r²SCAN run on WSe₂, freestanding sheet, fixed WS₂ cell finished: valence band maximum below the vacuum level = 5.17 eV
PBE run on rutile-type WO₂ (remark: without LO-TO splitting) finished: ω_max(Γ) = 704 cm^-1